Calculated properties

Formula	Symmetry	System	Theory	Result	experiment
S2 Se1 Y2	No. 71	-	r2SCAN	density 3.85 g/cm³; energy above competing phases -1 meV/atom; cohesive energy 5.67 eV/atom	-
Zn3BeTe4	P-43m	-	r2SCAN+rVV10	shear modulus 28 GPa; Young's modulus 72 GPa	-
B6O	R-3m	-	AFQMC on cohesion (against r2SCAN)	correction by AFQMC to the cohesive energy -0.19 eV per atom	-
lanthanum scandium germanide LaScGe	No. 139	treated as non-magnetic	r2SCAN	computed band gap 0.00 eV	-
Ba4BiSbO	I4mm	-	r2SCAN+rVV10	shear modulus 21 GPa; Young's modulus 52 GPa	-
scandium titanium nitride ScTi₂N₃	No. 164	-	r2SCAN	net magnetic moment 0.00 μB per atom	-
cesium manganese sulfide Cs₂Mn₃S₄	No. 72	-	r2SCAN	density 3.89 g/cm³; energy above competing phases -87 meV/atom; cohesive energy 3.87 eV/atom	density 3.86 g/cm³ (orthorhombic, single crystal, X-ray)
stannite copper zinc germanium selenide	-	-	the RPA on the bulk modulus (on r2SCAN's orbitals)	bulk modulus by the RPA 70.3 GPa	-